DFT results

When cubic beryllium oxide BeO2 in Pa-3 is calculated with DFT (PBEsol), the arithmetic mean of the Voigt and Reuss shear moduli is 169.3 GPa, the Young's modulus E in the Hill approximation is 401.9 GPa, the C11 is 363.6 GPa, the C12 is 138.8 GPa and the C44 is 222.8 GPa. We ran DFT (PBEsol) on NaLi2CrO4 in I-42m (at 10 GPa) and found that its cell volume per atom is 9.6 A^3/atom.